Relaxed structures from a DFT study of Ni on Ga's site at the As core of the 90° Shockley partial in GaAs (F-43m)

They can include metastable forms and reference structures, such as a clean host or a free molecule. Learned potentials proposed many of the starting structures, and made any amorphous part.

The defect in the dipole's cell (As288Ga287Ni, charge -1), relaxed in r2SCAN:
576
Lattice="19.6274 -19.6999 0.0151 21.968 19.6999 -0.0305 0 0 16.0337" pbc="T T T"
As 20.424 -16.827 0.011
Ga 22.715 -15.995 0.011
As 15.661 -13.552 0.01
As 22.62 -13.537 0.008
Ga 17.983 -12.721 0.01
As 10.977 -10.264 0.02
As 17.963 -10.259 0.008
Ga 20.284 -9.437 0.005
As 20.328 -6.977 0.006
As 27.217 -6.97 -0.002
Ga 29.521 -6.161 0.015
Ga 8.597 -6.116 0.018
Ga 15.703 -6.145 0
Ga 22.648 -6.149 0.001
As 36.239 -3.813 0
As 8.505 -3.658 0.018
As 22.78 -3.689 -0.002
As 29.609 -3.703 0.005
Ga 3.809 -2.864 0.015
Ga 18.196 -2.871 0.001
As 18.539 -0.426 0.001
Ga 1.099 0.414 0.022
As 35.412 2.783 -0.003
As 21.139 2.868 -0.004
As 14.356 3.001 -0.009
Ga 16.639 3.75 -0.001
Ga 23.47 3.706 -0.007
Ga 37.716 3.685 -0.016
As 30.587 6.104 0.028
As 16.708 6.185 0.005
As 23.58 6.162 -0.003
Ga 32.924 6.939 -0.005
Ga 19.003 6.987 -0.003
Ga 25.91 6.977 0.001
As 12.13 9.417 -0.015
As 19.023 9.433 0.002
As 25.946 9.439 -0.002
Ga 14.426 10.213 0.024
Ga 21.32 10.263 -0.006
Ga 28.272 10.263 0.01
As 21.281 12.717 -0.009
As 28.246 12.728 -0.006
Ga 16.691 13.455 -0.004
Ga 23.582 13.544 -0.012
As 23.473 15.999 -0.021
Ga 18.851 16.796 -0.02
As 3.443 -0.414 0.079
Ga 7.906 0.4 0.058
Ga 30.565 3.611 0.056
As 14.401 12.651 0.064
Ga 31.911 -2.882 0.192
Ga 13.888 0.617 0.269
As 32.523 -0.47 0.586
Ga 11.643 0.609 1.303
As 34.738 -0.626 1.784
Ga 12.18 -6.053 1.943
As 12.243 -3.569 1.853
As 28.824 -0.46 1.944
Ga 24.341 0.427 1.93
As 10.965 2.932 1.895
Ga 8.7 7.018 1.945
As 16.965 -16.825 2.007
Ga 19.269 -15.992 2.014
As 19.16 -13.538 2.011
As 26.042 -13.502 1.989
Ga 14.459 -12.754 2.015
Ga 21.467 -12.716 2.009
As 14.463 -10.268 2.009
As 21.438 -10.26 2.007
As 28.306 -10.249 1.987
Ga 30.615 -9.494 1.998
Ga 9.816 -9.394 2.028
Ga 16.797 -9.437 2.015
Ga 23.74 -9.429 2.006
As 30.608 -7.066 2.003
As 16.843 -6.968 2.019
As 23.775 -6.977 2.004
As 9.83 -6.899 2.016
Ga 19.181 -6.153 2.011
Ga 26.081 -6.163 1.998
As 5.025 -3.667 2.027
As 19.314 -3.693 2.016
As 26.184 -3.708 1.993
Ga 35.117 -3.032 2.016
Ga 21.654 -2.858 1.999
Ga 28.49 -2.911 1.999
Ga 14.688 -2.811 1.98
As 21.983 -0.41 1.984
Ga 17.503 0.409 2.031
Ga 39.253 0.42 1.963
As 4.233 2.874 2
As 17.714 2.867 2.004
As 24.628 2.875 1.991
Ga 34.128 3.552 1.999
Ga 20.017 3.695 2.003
Ga 26.998 3.673 2.002
Ga 6.487 3.757 1.961
Ga 13.208 3.821 1.969
As 20.126 6.15 2.002
As 27.083 6.143 2.002
As 34.093 6.062 1.992
As 13.265 6.24 2
Ga 29.433 6.944 2.038
Ga 15.57 6.986 2.009
Ga 22.434 6.985 2.002
As 15.578 9.422 2.023
As 22.472 9.443 2.001
As 29.459 9.434 2.015
Ga 17.872 10.234 2.009
Ga 24.786 10.273 2.001
As 17.835 12.677 2.01
As 24.761 12.734 1.996
Ga 20.116 13.522 1.997
Ga 27.079 13.572 2.001
As 20.007 15.974 1.985
Ga 22.284 16.816 1.981
As 21.948 19.271 1.982
Ga 32.885 -6.263 2.099
Ga 7.346 -2.79 2.064
As 15.212 -0.399 2.061
Ga 4.644 0.425 2.066
As 31.69 2.778 2.12
As 32.85 -3.828 2.214
As 7.029 -0.337 2.203
Ga 31.111 0.364 2.395
As 11.755 -0.36 3.634
Ga 11.193 -2.75 3.914
As 38.087 -0.431 3.926
Ga 27.67 0.409 3.895
Ga 35.707 0.409 3.874
Ga 9.853 3.805 3.925
As 9.842 6.237 3.941
As 20.43 -16.825 4.018
Ga 22.722 -15.995 4.021
As 15.67 -13.548 4.015
As 22.612 -13.544 4.014
Ga 17.992 -12.722 4.015
Ga 24.904 -12.719 4.008
As 10.981 -10.264 4.026
As 17.97 -10.261 4.014
As 24.864 -10.272 4.008
Ga 27.159 -9.471 3.997
Ga 13.304 -9.391 4.005
Ga 20.289 -9.441 4.012
As 20.332 -6.983 4.01
As 27.162 -7.038 4.004
As 13.326 -6.9 3.984
Ga 29.471 -6.318 4.008
Ga 22.646 -6.151 4.006
Ga 15.684 -6.111 4.021
Ga 8.675 -6.001 4.028
As 29.469 -3.905 3.994
As 36.244 -3.777 4.034
As 22.772 -3.696 4.001
As 15.784 -3.644 4.031
As 8.701 -3.492 4.032
Ga 3.785 -2.875 4.02
Ga 18.168 -2.85 4.018
Ga 25.089 -2.87 3.993
As 3.438 -0.421 4.017
As 25.365 -0.418 3.971
Ga 1.117 0.42 3.994
Ga 14.054 0.396 4.048
Ga 20.879 0.418 4.022
As 28.15 2.835 4.022
As 14.281 2.871 3.957
As 21.151 2.869 4.004
As 35.406 2.852 3.991
As 7.569 3 3.991
Ga 16.576 3.682 4.001
Ga 23.481 3.703 3.998
Ga 37.74 3.691 3.977
As 16.677 6.138 4.01
As 23.593 6.165 4.001
Ga 32.938 6.939 4.004
Ga 12.132 7.023 4.002
Ga 18.979 6.956 4.006
Ga 25.924 6.991 4.001
As 19.012 9.407 4.007
As 12.126 9.45 4.007
As 25.968 9.461 4.001
Ga 14.434 10.208 4.03
Ga 21.308 10.248 4.005
Ga 28.3 10.306 4.009
As 21.273 12.704 4
As 28.306 12.79 4
Ga 16.69 13.477 4.019
Ga 23.573 13.533 3.997
As 23.457 15.987 3.988
Ga 18.854 16.817 3.983
As 18.528 -0.407 4.075
Ga 30.576 3.61 4.121
As 30.592 6.1 4.071
As 14.416 12.639 4.063
Ga 31.68 -3.027 4.233
Ga 8.066 0.61 4.289
As 31.165 -0.628 4.746
Ga 10.306 0.6 5.328
As 28.865 -0.611 5.764
As 34.79 -0.48 5.925
Ga 39.254 0.417 5.935
As 10.936 2.925 5.906
As 16.951 -16.827 6.019
Ga 19.262 -15.999 6.022
As 19.155 -13.543 6.023
As 26.038 -13.502 6.026
Ga 14.503 -12.708 6.02
Ga 21.463 -12.724 6.022
As 21.43 -10.267 6.019
As 28.306 -10.256 6.001
As 14.484 -10.238 6.007
Ga 30.608 -9.476 6.028
Ga 9.819 -9.395 6.031
Ga 16.815 -9.426 6.017
Ga 23.732 -9.441 6.011
As 16.857 -6.965 6.011
As 23.759 -6.991 6.013
As 30.604 -7.047 6.035
As 9.83 -6.902 6.03
Ga 19.192 -6.152 6.014
Ga 26.065 -6.196 6.01
Ga 12.178 -6.053 6.009
As 26.137 -3.75 6.009
As 5 -3.696 6.017
As 19.325 -3.697 6.01
As 12.232 -3.565 6.006
Ga 28.437 -3.014 5.981
Ga 21.663 -2.864 6.009
Ga 35.083 -2.944 6.015
Ga 7.307 -2.81 6.016
As 21.996 -0.417 6.017
Ga 24.317 0.438 5.995
As 4.226 2.878 6.015
As 17.691 2.864 6.012
As 24.62 2.885 6.007
Ga 13.227 3.716 5.971
Ga 20.009 3.682 6.005
Ga 26.979 3.701 5.998
Ga 34.231 3.682 6.036
Ga 6.491 3.757 6.02
As 20.121 6.141 6.008
As 34.15 6.148 6.011
As 13.252 6.166 5.99
As 27.075 6.164 6.012
Ga 8.704 7.006 5.964
Ga 15.55 6.962 6.014
Ga 22.432 6.974 6.004
Ga 29.419 6.979 6.044
As 15.57 9.406 6.032
As 22.468 9.433 6.006
As 29.455 9.456 6.021
Ga 17.868 10.216 6.01
Ga 24.783 10.259 6.005
As 17.842 12.659 6.008
As 24.751 12.718 6
Ga 20.118 13.527 6.001
Ga 27.067 13.549 5.998
As 20.011 15.984 5.99
Ga 22.29 16.825 5.992
As 21.977 19.284 5.971
Ga 32.901 -6.284 6.086
Ga 14.645 -2.782 6.058
As 6.746 -0.399 6.096
Ga 4.462 0.415 6.057
Ga 17.33 0.417 6.073
As 31.904 2.82 6.147
As 32.87 -3.853 6.165
As 14.934 -0.332 6.199
Ga 32.557 0.434 6.444
As 10.197 -0.387 7.638
Ga 10.817 -2.775 7.914
As 25.514 -0.416 7.94
Ga 27.908 0.423 7.9
Ga 35.926 0.386 7.889
Ga 9.868 3.774 7.927
As 20.42 -16.826 8.032
Ga 22.713 -15.997 8.031
As 15.673 -13.537 8.031
As 22.617 -13.539 8.027
Ga 17.993 -12.714 8.031
Ga 24.9 -12.677 8.018
As 10.98 -10.255 8.04
As 17.968 -10.252 8.027
As 24.877 -10.233 8.017
Ga 13.314 -9.419 8.017
Ga 20.288 -9.435 8.025
Ga 27.181 -9.431 8.005
As 20.329 -6.975 8.025
As 27.205 -6.984 8.016
As 13.357 -6.945 7.992
Ga 29.509 -6.191 8.033
Ga 8.597 -6.117 8.036
Ga 15.706 -6.141 8.019
Ga 22.647 -6.149 8.021
As 36.236 -3.802 7.997
As 8.505 -3.659 8.036
As 15.837 -3.684 8.014
As 22.775 -3.69 8.019
As 29.567 -3.736 8.026
Ga 3.81 -2.863 8.034
Ga 18.198 -2.869 8.019
Ga 25.097 -2.857 8.012
As 18.542 -0.425 8.02
As 38.223 -0.441 7.97
Ga 1.096 0.414 8.047
Ga 20.866 0.418 8.004
As 35.435 2.822 8.026
As 7.625 2.882 8.001
As 21.14 2.868 8.012
As 28.183 2.865 7.981
As 14.355 3.001 8.008
Ga 23.47 3.705 8.009
Ga 37.745 3.702 8.01
Ga 16.637 3.751 8.016
As 30.596 6.114 8.042
As 9.836 6.209 7.963
As 16.706 6.187 8.02
As 23.58 6.161 8.013
Ga 12.134 6.985 7.993
Ga 19.002 6.985 8.013
Ga 25.91 6.978 8.016
Ga 32.938 6.952 8.02
As 12.13 9.417 8.004
As 19.024 9.43 8.016
As 25.946 9.44 8.014
Ga 14.428 10.207 8.04
Ga 21.319 10.263 8.01
Ga 28.273 10.262 8.028
As 21.281 12.717 8.007
As 28.247 12.727 8.012
Ga 16.691 13.459 8.004
Ga 23.583 13.544 8.005
As 23.474 16 7.998
Ga 18.852 16.796 7.996
As 3.441 -0.413 8.1
Ga 7.906 0.4 8.076
Ga 30.587 3.63 8.095
As 14.406 12.644 8.079
Ga 31.88 -3.013 8.228
Ga 13.888 0.616 8.287
As 32.432 -0.624 8.723
Ga 11.643 0.608 9.32
As 34.714 -0.63 9.757
As 12.243 -3.57 9.871
As 10.965 2.931 9.912
As 16.963 -16.826 10.04
Ga 19.27 -15.992 10.039
As 19.159 -13.538 10.034
As 26.042 -13.501 10.007
Ga 14.459 -12.755 10.037
Ga 21.467 -12.716 10.03
As 14.463 -10.269 10.029
As 21.438 -10.26 10.026
As 28.305 -10.25 10.006
Ga 30.614 -9.495 10.019
Ga 16.797 -9.438 10.034
Ga 23.741 -9.429 10.025
As 30.608 -7.066 10.026
As 16.843 -6.968 10.038
As 23.777 -6.976 10.024
As 9.83 -6.901 10.036
Ga 19.181 -6.154 10.031
Ga 26.083 -6.161 10.018
Ga 12.18 -6.054 9.963
As 5.026 -3.667 10.045
As 19.315 -3.693 10.036
As 26.186 -3.706 10.017
Ga 35.113 -3.047 10.015
Ga 21.655 -2.857 10.022
Ga 28.493 -2.91 10.031
Ga 14.688 -2.811 9.998
As 28.812 -0.457 9.963
As 21.988 -0.41 10.007
Ga 17.504 0.409 10.049
Ga 24.349 0.426 9.96
Ga 39.242 0.419 10.008
As 4.234 2.874 10.018
As 17.713 2.868 10.02
As 24.633 2.875 10.002
Ga 34.135 3.554 10.036
Ga 20.017 3.695 10.02
Ga 27.003 3.673 10.011
Ga 6.487 3.757 9.979
Ga 13.208 3.82 9.986
As 20.126 6.15 10.019
As 27.083 6.143 10.014
As 34.094 6.062 10.018
As 13.266 6.24 10.018
Ga 8.7 7.017 9.963
Ga 15.571 6.985 10.026
Ga 22.434 6.985 10.018
As 15.579 9.42 10.041
As 22.471 9.443 10.017
As 29.46 9.429 10.032
Ga 17.872 10.232 10.021
Ga 24.786 10.272 10.018
As 17.835 12.675 10.017
As 24.761 12.733 10.013
Ga 20.116 13.521 10.012
Ga 27.079 13.572 10.019
As 20.006 15.974 10.002
Ga 22.283 16.816 10
As 21.941 19.271 10.011
Ga 9.816 -9.396 10.05
Ga 32.897 -6.298 10.128
Ga 7.347 -2.791 10.082
As 15.212 -0.4 10.078
Ga 4.645 0.425 10.085
Ga 29.434 6.938 10.061
As 7.03 -0.337 10.221
As 31.688 2.8 10.151
As 32.863 -3.87 10.251
Ga 31.061 0.42 10.456
As 11.755 -0.361 11.651
Ga 11.193 -2.75 11.931
Ga 27.7 0.409 11.944
Ga 9.854 3.804 11.942
As 20.434 -16.824 12.038
Ga 22.725 -15.992 12.04
As 15.654 -13.568 12.037
As 22.617 -13.54 12.033
Ga 17.979 -12.733 12.036
Ga 24.908 -12.712 12.026
As 10.977 -10.277 12.047
As 17.964 -10.271 12.032
As 24.873 -10.262 12.026
Ga 27.169 -9.453 12.015
Ga 13.298 -9.4 12.026
Ga 20.285 -9.445 12.031
As 20.331 -6.986 12.029
As 27.181 -7.014 12.022
As 13.324 -6.907 12.003
Ga 29.491 -6.278 12.029
Ga 22.647 -6.151 12.026
Ga 15.68 -6.115 12.04
Ga 8.675 -6.002 12.045
As 29.517 -3.852 12.022
As 36.246 -3.793 12.036
As 22.776 -3.696 12.022
As 15.782 -3.647 12.048
As 8.701 -3.493 12.049
Ga 3.784 -2.876 12.037
Ga 18.166 -2.852 12.036
Ga 25.095 -2.868 12.02
As 3.439 -0.421 12.036
As 25.386 -0.419 11.999
As 38.036 -0.444 11.954
Ga 35.602 0.347 11.952
Ga 1.12 0.419 12.015
Ga 20.879 0.417 12.041
As 28.137 2.842 12.033
As 35.375 2.804 12.029
As 14.282 2.87 11.974
As 21.152 2.869 12.019
As 7.57 3 12.008
Ga 16.577 3.683 12.018
Ga 23.484 3.702 12.012
Ga 37.713 3.668 12.007
As 16.678 6.138 12.028
As 9.842 6.236 11.959
As 23.594 6.164 12.016
Ga 32.926 6.921 12.035
Ga 12.132 7.021 12.019
Ga 18.979 6.957 12.022
Ga 25.925 6.989 12.018
As 12.126 9.448 12.025
As 19.01 9.409 12.023
As 25.968 9.46 12.017
Ga 21.307 10.248 12.021
Ga 28.3 10.304 12.026
As 21.272 12.703 12.016
As 28.306 12.788 12.016
Ga 16.693 13.468 12.028
Ga 23.572 13.532 12.013
As 23.456 15.986 12.005
Ga 18.851 16.814 12
As 18.528 -0.408 12.093
Ga 14.055 0.396 12.065
As 30.584 6.082 12.09
Ga 14.436 10.198 12.054
As 14.421 12.625 12.095
Ga 30.562 3.584 12.197
Ga 31.737 -2.958 12.26
Ga 8.068 0.61 12.306
As 31.377 -0.497 12.763
Ga 10.307 0.6 13.344
As 28.992 -0.552 13.786
Ga 39.239 0.407 13.948
As 10.937 2.925 13.923
As 16.946 -16.837 14.037
Ga 19.257 -16.002 14.039
As 19.153 -13.545 14.04
As 26.041 -13.499 14.043
Ga 14.459 -12.757 14.039
Ga 21.462 -12.722 14.038
As 14.464 -10.272 14.025
As 21.434 -10.264 14.036
As 28.308 -10.251 14.018
Ga 30.607 -9.472 14.044
Ga 9.816 -9.398 14.048
Ga 16.798 -9.446 14.033
Ga 23.737 -9.432 14.028
As 16.849 -6.98 14.028
As 23.773 -6.98 14.03
As 9.828 -6.904 14.046
Ga 19.185 -6.16 14.031
Ga 26.081 -6.171 14.028
Ga 12.176 -6.055 14.026
As 5 -3.698 14.033
As 19.321 -3.702 14.026
As 26.177 -3.723 14.026
As 12.231 -3.566 14.023
Ga 35.112 -2.976 14.034
Ga 21.661 -2.866 14.026
Ga 28.482 -2.947 14.005
Ga 7.307 -2.81 14.032
As 34.632 -0.579 13.978
As 21.999 -0.419 14.034
Ga 24.323 0.435 14.016
As 4.229 2.879 14.032
As 17.693 2.863 14.028
As 24.614 2.883 14.024
Ga 13.228 3.715 13.988
Ga 20.011 3.684 14.021
Ga 26.97 3.699 14.017
Ga 6.494 3.759 14.037
As 20.121 6.143 14.025
As 34.101 6.06 14.032
As 13.253 6.165 14.007
As 27.073 6.162 14.029
Ga 8.705 7.009 13.98
Ga 15.551 6.96 14.034
Ga 22.433 6.974 14.021
As 22.468 9.433 14.023
As 29.453 9.453 14.038
Ga 17.868 10.217 14.028
Ga 24.783 10.257 14.021
As 17.839 12.66 14.027
As 24.751 12.717 14.016
Ga 20.116 13.524 14.019
Ga 27.066 13.548 14.014
As 20.007 15.979 14.007
Ga 22.286 16.824 14.007
As 21.97 19.282 13.983
As 30.605 -7.041 14.053
Ga 32.896 -6.275 14.106
Ga 14.643 -2.783 14.074
As 6.748 -0.4 14.112
Ga 4.466 0.415 14.073
Ga 17.328 0.417 14.089
Ga 34.111 3.544 14.062
Ga 29.419 6.974 14.063
As 15.572 9.402 14.055
As 32.877 -3.845 14.193
As 14.933 -0.332 14.215
As 31.763 2.607 14.185
Ni 32.588 0.427 14.431
As 10.197 -0.387 15.654
Ga 10.817 -2.775 15.93
Ga 35.873 0.336 15.891
Ga 27.935 0.426 15.905
Ga 9.869 3.774 15.943
Ga 24.902 -12.672 16.034
As 24.882 -10.227 16.034
Ga 13.308 -9.426 16.031
Ga 27.186 -9.42 16.022
As 13.355 -6.95 16.007
As 15.835 -3.687 16.029
Ga 25.103 -2.853 16.02
As 25.529 -0.413 15.956
As 38.203 -0.448 15.971
Ga 20.862 0.418 16.017
As 7.626 2.882 16.017
As 28.161 2.868 16.008
As 9.837 6.209 15.978
Ga 12.134 6.986 16.008
